{"formula": "Be2CdZnSe4", "sg": "Amm2", "xc": "r2SCAN", "min. optical phonon freq. at Γ (imag. as negative) [cm⁻¹]": 50.57, "mean electronic dielectric constant ε_∞": 6.049, "orientationally averaged refractive index in the long-wavelength limit": 2.459}
{"formula": "Ba2LaTaO6", "sg": "R-3", "case": "-3% biaxial strain in the (0001) plane", "xc": "PBEsol", "min. optical phonon freq. at Γ (imag. as negative) [cm⁻¹]": -71.11, "mean electronic dielectric constant ε_∞": 4.727, "orientationally averaged refractive index in the long-wavelength limit": 2.174, "birefringence (n_e − n_o)": -0.026}